First-principles data

In the lab, EuOCl (P4/nmm) shows a density of 6.42 g/cm³.
Q: What does r2SCAN give for PbFCl-type EuOCl (P4/nmm)?
A: The crystal density is 6.33 g/cm^3, the energy above the convex hull of competing phases is -88 meV atom⁻¹, the cohesive energy (E_coh) is 5.00 eV per atom and the electronic DOS g(EF) is 0.24 per eV per atom.

Q: What does r²SCAN+rVV10 give for Re₂Sr₃O₇ (I4/mmm, tetragonal)?
A: The crystal density is 7.76 g/cm^3, the energy above the convex hull of competing phases is 52 meV atom⁻¹ and the cohesive energy (E_coh) is 5.98 eV per atom.

Task: estimate the r2SCAN result for Mn₃SiO₈ (Cmmm, orthorhombic).
Answer: crystal density 5.03 g/cm^3, energy above the convex hull of competing phases 48 meV atom⁻¹ and cohesive energy (E_coh) 5.30 eV per atom

Q: What does r²SCAN+rVV10 give for Lu₆Ba₂S₁₁ (C2/m, monoclinic)?
A: The crystal density is 6.06 g/cm^3 and the cohesive energy (E_coh) is 5.86 eV per atom.

Task: estimate the r2SCAN result for Os₂MgSi₂ (I4/mmm, tetragonal).
Answer: crystal density 9.65 g/cm^3, cohesive energy (E_coh) 5.75 eV per atom and electronic DOS g(EF) 0.267 per eV per atom

Q: What does r²SCAN+U give for WMoF6 (R-3)?
A: The crystal density is 5.75 g/cm^3 and the energy above the convex hull of competing phases is -18 meV atom⁻¹.

Q: What does r2SCAN give for Sn₂HgY (P4/mmm, tetragonal)?
A: The crystal density is 8.81 g/cm^3, the energy above the convex hull of competing phases is 43 meV atom⁻¹, the cohesive energy (E_coh) is 3.21 eV per atom and the electronic DOS g(EF) is 0.47 per eV per atom.

Task: estimate the r2SCAN result for Rh₂MnLu (Fm3̄m, cubic).
Answer: crystal density 11.13 g/cm^3, energy above the convex hull of competing phases -6 meV atom⁻¹, cohesive energy (E_coh) 5.34 eV per atom and electronic DOS g(EF) 0.50 per eV per atom

Task: estimate the r2SCAN result for CdCaBrF₃ (R3m, rhombohedral).
Answer: crystal density 4.60 g/cm^3, energy above the convex hull of competing phases 60 meV atom⁻¹ and cohesive energy (E_coh) 4.14 eV per atom

Q: What does r2SCAN give for Mn₄Li₅O₁₀ (P1, triclinic)?
A: The crystal density is 4.14 g/cm^3, the energy above the convex hull of competing phases is 21 meV atom⁻¹ and the cohesive energy (E_coh) is 4.79 eV per atom.

Q: What does r2SCAN give for FeMnLa₂O₆ (P2₁/c, monoclinic)?
A: The crystal density is 6.65 g/cm^3, the energy above the convex hull of competing phases is 22 meV atom⁻¹ and the cohesive energy (E_coh) is 6.16 eV per atom.

Task: estimate the r²SCAN+U result for FeCsF₃ (C2/c, monoclinic).
Answer: crystal density 5.00 g/cm^3 and energy above the convex hull of competing phases -18 meV atom⁻¹

Task: estimate the r²SCAN+rVV10 result for MgRbP (P4/nmm, tetragonal).
Answer: crystal density 2.97 g/cm^3, energy above the convex hull of competing phases -118 meV atom⁻¹ and cohesive energy (E_coh) 2.86 eV per atom

Task: estimate the r²SCAN+rVV10 result for LuGaI (P-3m1).
Answer: crystal density 7.55 g/cm^3, energy above the convex hull of competing phases -21 meV atom⁻¹, cohesive energy (E_coh) 4.11 eV per atom and electronic DOS g(EF) 0.18 per eV per atom

Task: estimate the r²SCAN+rVV10 result for anti-Ruddlesden–Popper Ba₄As₂O (I4/mmm, tetragonal).
Answer: crystal density 5.23 g/cm^3 and cohesive energy (E_coh) 4.36 eV per atom

Q: What does PBE give for WLa₂O₆ (I4̄2m, tetragonal)?
A: The crystal density is 6.08 g/cm^3, the energy above the convex hull of competing phases is 74 meV atom⁻¹ and the cohesive energy (E_coh) is 6.91 eV per atom.